{"compound": "vanadium tungsten molybdenum silicide (VWMo2Si8)", "space_group": "P4/mmm", "method": "rev-vdW-DF2", "volume [Å³/atom]": 13.4}
{"compound": "Ti3C2N", "space_group": "P-3m1", "system": "under uniaxial strain of +2.4% in the [1-100] direction", "method": "GFN1-xTB (tight binding)", "volume [Å³/atom]": 9.7}
{"compound": "calcium lanthanum oxide (CaLa2O4)", "space_group": "Fd-3m", "method": "SevenNet-l3i5+D3(BJ) (machine-learned potential)", "volume [Å³/atom]": 18.4}
{"compound": "calcium silver copper phosphide (Ca2AgCuP2)", "space_group": "P-6m2", "method": "r2SCAN meta-GGA", "volume [Å³/atom]": 19.7}